Computed values

Q: What does r2SCAN+D3(BJ) give for LiTaF6 (space group C2/m) (remark: doubtful)?
A: The CBM effective mass is 7.46 m_0.

Q: What does mBJ give for RbCdP (space group P4/nmm)?
A: The CBM effective mass is 0.31 m_0.

Q: What does rMS-RPBEl give for SrH2PbO2Br2 (space group Cm)?
A: The CBM effective mass is 0.76 m_0.

Task: estimate the HISS+SOC result for Ca5Bi2O2 (space group P4/mmm).
Answer: CBM effective mass 0.19 m_0

Q: What does r2SCAN give for Zn2Mg2SeTe3 (space group R3m)?
A: The CBM effective mass is 0.15 m_0.

Q: What does PBEsol give for Ra2SO (space group Imm2)?
A: The CBM effective mass is 0.25 m_0.

Q: What does PBEsol give for In5ScN6 (space group P31m)?
A: The CBM effective mass is 0.13 m_0.

Task: estimate the rVV10 result for LaHI2 (space group P63/mmc).
Answer: CBM effective mass 1.45 m_0

Task: estimate the vdW-DF3-opt2 result for MgCdI2 (space group P63/mmc).
Answer: CBM effective mass 0.38 m_0

Q: What does EV93 give for CsAuTe2Se (space group C2/c)?
A: The CBM effective mass is 0.93 m_0.

Task: estimate the r2SCAN result for NaSr2LaSe4 (space group P2/m).
Answer: CBM effective mass 0.49 m_0

Q: What does LDA+U give for PtNi3O6 (space group R3)?
A: The CBM effective mass is 2.32 m_0.

Q: What does HSE06 give for RaS2 (space group C2/c) (remark: doubtful)?
A: The CBM effective mass is 0.50 m_0.

Q: What does r2SCAN give for Al3NP2 (space group P3m1)?
A: The CBM effective mass is 0.21 m_0.

Q: What does LDA give for Be2TeSe (space group Cmmm)?
A: The CBM effective mass is 0.44 m_0.

Q: What does r2SCAN give for K6Ag2IBr3 (space group C2)?
A: The CBM effective mass is 0.79 m_0.

Q: What does BEEF-vdW give for Rb2SbF5 (space group Cmcm)?
A: The CBM effective mass is 1.11 m_0.

Task: estimate the LDA result for ZrSn2O6 (space group P-31m).
Answer: CBM effective mass 0.38 m_0

Task: estimate the BLYP result for Cd7S3Te4 (space group Imm2) (remark: doubtful: the gap is so narrow that the bands may be inverted).
Answer: CBM effective mass 0.06 m_0

Q: What does BEEF-vdW give for YLiSTe (space group R-3m)?
A: The CBM effective mass is 1.26 m_0.

Task: estimate the LDA result for Cd2HgZnTe4 (space group R3m).
Answer: CBM effective mass 0.03 m_0

Q: What does TASK give for Mg2AuAlTe4 (space group I-42m)?
A: The CBM effective mass is 0.20 m_0.

Q: What does optB86b-vdW give for Ga4AlN5 (space group R3m)?
A: The CBM effective mass is 0.19 m_0.

Task: estimate the AM05 result for BaTiF6 (space group Fm-3m) (remark: doubtful).
Answer: CBM effective mass 5.15 m_0

Task: estimate the r2SCAN+D3(BJ)-ATM result for AlGa3O4 (space group C2).
Answer: CBM effective mass 0.35 m_0

Task: estimate the PBEsol result for Ba2AuO2F (space group R-3m) (remark: doubtful: two programs disagree under PBEsol).
Answer: CBM effective mass 0.73 m_0

Task: estimate the mBJ result for BeCd4Te5 (space group I-4).
Answer: CBM effective mass 0.16 m_0

Task: estimate the PBEsol+U result for NaSbTi2O6 (space group C2/m) (remark: doubtful).
Answer: CBM effective mass 1.27 m_0

Q: What does TASK give for BeCd5Te6 (space group R3)?
A: The CBM effective mass is 0.16 m_0.

Q: What does r2SCAN give for LaAu2InO4 (space group P-3m1)?
A: The CBM effective mass is 0.43 m_0.

Task: estimate the BEEF-vdW result for LiBeAs (space group P63mc).
Answer: CBM effective mass 0.42 m_0

Q: What does rVV10 give for Ba2Ca2IBr7 (space group Cm)?
A: The CBM effective mass is 0.43 m_0.